Simulation summary

| Compound | Case | Method | Remark | net atomic charge of O from Bader analysis of the ground state [e] | Number of electrons gained by the core-ionized atom in bands within ~1 eV of EF |
|---|---|---|---|---|---|
| amorphous HfO2 sandwiched between two Pt(111) electrodes | O atom (bonded to 4 Hf at 2.12 to 2.25 Å; 5.2 Å into the amorphous HfO2 from the electrode's outer plane) in a stack | r2SCAN | one small model of the interface; the stack has a lower, rebuilt form | -1.35 | 0.00 |